Calculated properties

Compound, Space group, Case, Theory, Result
LuH2, -, "(111) slab, about 14 Å thick", DFT-PBE, average DOS within approximately ±0.2 eV of the Fermi level 0.163 states/eV per atom
In2NP, No. 156, -, DFT-PBE, a 3.883 angstrom; c-axis lattice parameter 6.430 angstrom
MoP2, No. 36, "(010) surface plane, 16.7 Å film", PET-OMAD-S (machine-learned potential), surface formation energy 1.45 J/m2
ordered W0.5Mo0.5Ni2, No. 12, "(100) surface plane, 3.8 Å film", PET-OMat-S (machine-learned potential), surface formation energy 2.52 J/m2